Simulation summary

According to r²SCAN+rVV10, Au substituting for Zn (site 1 of 4) in Cd3HgZn4S8 [Pm] (1 in 8) (remark: doubtful) has a total spin moment m$_s$ of the cell of 0.333 μB and a maximum spin magnetic moment on a single atom of 0.077 μB. According to DFT (LDA), monoclinic Al2 Co1 Ga2 Ru1 Sc3 [Pm] has a density of states N(E) averaged over approximately E$_F$ ± 0.4 eV of 0.580 states/eV per atom. According to DFT-PBEsol, tetragonal Al3 Fe2 Pt1 [P4/mmm] has a volume of 12 Å³ per atom. At the MACE-MPA-0 (machine-learned potential) level, Ga substituting for Ge (site 5 of 5) in Ge5Si [P-1] (1 in 20) shows a substitution energy E$_{sub}$ of 0.1 eV. At the DFT-PBEsol level, the Cu$_{\mathrm{Sn}}$ defect in LiNbO3-type ZnSnO$_3$ (on 1 of 8 sublattice sites) shows a total spin moment m$_s$ of the cell of 1 μB and a maximum spin magnetic moment on a single atom of 0.514 μB. At the MACE-MPA-0 (machine-learned potential) level, the Y$_{\mathrm{Bi}}$ defect in rhombohedral Bi (on 1 of 32 sublattice sites) shows a substitution energy E$_{sub}$ of -0.6 eV. At the RPA@PBEsol level, trigonal Co3 Ge1 Si2 [P-3m1] (remark: doubtful: it includes the strain energy of another functional's geometry) shows a formation energy of -0.1 eV per atom. According to DFT-PBEsol, monoclinic In5 Sn6 [C2/m] has a shortest interatomic distance of 3.049 Å. At the MN15-L level, orthorhombic C1 Cr1 Mo1 [Ima2] shows a density of states N(E) averaged over approximately E$_F$ ± 0.4 eV of 0.718 states/eV per atom. At the r²SCAN+D3(BJ) level, orthorhombic Er1 I1 Se1 [Pmmn] (remark: not the ground state) shows a maximum spin magnetic moment on a single atom of 2.946 μB. At the MVS level, As substituting for Mo (site 1 of 2) in MoN [P63/mmc] (1 in 16) shows a density of states N(E) averaged over approximately E$_F$ ± 0.4 eV of 0.372 states/eV per atom. At the DFT-PBEsol level, the Ta$_{\mathrm{K}}$ defect in rhombohedral KNbO$_3$ (on 1 of 7 sublattice sites) (remark: doubtful: the moment doesn't fit the electron count, so bands are partly filled on this k-mesh) shows a total spin moment m$_s$ of the cell of 1.372 μB and a maximum spin magnetic moment on a single atom of 0.332 μB. According to r²SCAN+rVV10, the neutral V$_{\mathrm{O}}$ defect (next to 1 Nb and 1 Ta) in cubic K4 Nb1 O12 Ta3 [Im-3m] (40-atom supercell) (remark: doubtful: the moment doesn't fit the electron count, so bands are partly filled on this k-mesh) has a total spin moment m$_s$ of the cell of 1.314 μB and a maximum spin magnetic moment on a single atom of 0.155 μB. According to DFT-PBEsol, the (1 0 0) C49 ZrSi$_2$ surface (5.5 Å thick film) has a γ$_{surf}$ of 2.2 J m⁻². At the DFT-r2SCAN level, the (11-20) rhombohedral B2 Cr1 surface [R-3m] (7.2 Å thick film) shows a WF of 5.2 eV. In experiments on B2 Cr1 (P6/mmm), the work function is 3.1 eV (thermionic emission). According to DFT-r2SCAN, the (311) surface of VRh3 [Pm-3m] (4.5 Å film) has a γ$_{surf}$ of 2.6 J m⁻². According to DFT-HSE06, the (1 0 0) orthorhombic Mg1 S4 Se1 Zn4 surface [Imm2] (3.9 Å thick film) has a γ$_{surf}$ of 0.4 J m⁻². At the DFT-r2SCAN level, the neutral V$_{\mathrm{O}}$ defect (site 3 of 3) in orthorhombic Na1 O3 Ta1 [Cmcm] (40-atom supercell) shows an average outward breathing displacement of the defect's nearest neighbours of 0.097 Å and a maximum atomic displacement in the host lattice of 0.270 Å. At the rev-vdW-DF2 level, the (11-20) hexagonal Au2 Sb1 surface [P6$_3$/mmc] (4.2 Å thick film) shows a WF of 4.9 eV. At the DFT-PBEsol level, a (110) film of TaMn (about 13 Å thick, with Ru for the outermost Mn) shows a WF of 4.9 eV. According to DFT-PBEsol, the (101) surface of RhCu5 [P4/mmm] (10.0 Å film) has a calculated energy band gap of 0.0 eV. At the PET-OMat-S (machine-learned potential) level, a neutral Ni-on-Fe antisite (next to 1 Co, 5 Fe and 2 Ni) in Fe5Co2Ni [Pm] (32-atom cell, from the pure elements) shows an energy of formation of 0.0 eV. According to DFT (LDA), tetragonal Ge1 In2 N4 Zn1 [I-42m] has a calculated energy band gap of 0.5 eV. According to vdW-DF-cx, the (0 0 1) orthorhombic Mo1 Nb1 Si1 surface [Pnma] (12.0 Å thick film) (remark: doubtful: it includes the strain energy of another functional's geometry) has a γ$_{surf}$ of 2.9 J m⁻².